Calculated properties

We ran r²SCAN on Zr<sub>3</sub>RuO (No. 63) and found that its bulk modulus B<sub>0</sub> is 167 GPa. When ScV<sub>4</sub>Pt<sub>5</sub> (No. 83) is calculated with GGA-PBEsol, the total magnetic moment per atom is 0.0 μ_B/atom. When Cr(NH<sub>3</sub>)<sub>4</sub>ICl<sub>2</sub> (No. 12) is calculated with r2SCAN+rVV10, the mean atomic volume is 12 Å3/atom. We ran r²SCAN on the (110) surface of GdRuO<sub>4</sub> (No. 29) and found that its surface energy is 1.0 J/m2. When T-La2CuO4 (I4/mmm) is calculated with r2SCAN+U, the maximum atomic magnetic moment μ<sub>max</sub> is 0.60 μ_B, the net magnetization is 0.00 T and the energy change from FM to the most stable non-FM ordering is -185 meV per magnetic atom. When La2CuO4 (Cmce) is measured, the ordered moment is 0.5 μB (for Cu, neutron diffraction). We ran r2SCAN+U+rVV10 on ZnMn2TeO6 (R3) and found that its mean atomic volume is 11 Å3/atom. When LiGaAl<sub>2</sub>As<sub>2</sub>Se<sub>2</sub> (No. 26) is calculated with r²SCAN, the E<sub>form</sub> is -0.9 eV atom⁻¹. When PmP<sub>2</sub>O<sub>6</sub>Br (No. 14) is calculated with r2SCAN+rVV10, the mass per unit volume is 3.94 g/cc and the energy relative to the most stable decomposition products is 31 meV atom⁻¹. We ran r²SCAN on zirconia (ZrO<sub>2</sub>) (No. 194) and found that its total magnetic moment per atom is 0.0 μ_B/atom. We ran r²SCAN on Sc<sub>2</sub>Au<sub>4</sub>ZnAl (No. 123) and found that its G-modulus is 20.5 GPa and its E is 58 GPa. We ran r²SCAN on rock salt zirconium nitride and found that its total magnetic moment per atom is 0.0 μ_B/atom. We ran r²SCAN on NaIn<sub>3</sub> (No. 221) and found that its mean atomic volume is 25 Å3/atom.